Calculated properties

| compound | system | theory | remark | ¹⁷O quadrupole coupling C_Q (eQV_zz/h) [MHz] | EFG asymmetry parameter η |
|---|---|---|---|---|---|
| InGaZnO4 (amorphous) | O atom (bonded to 4 In at 2.10 to 2.39 Å), defect-free, quenched sample 2 | DFT (r2SCAN) | such values missed their lab check; a learned potential made the glass | -2.32 | 0.62 |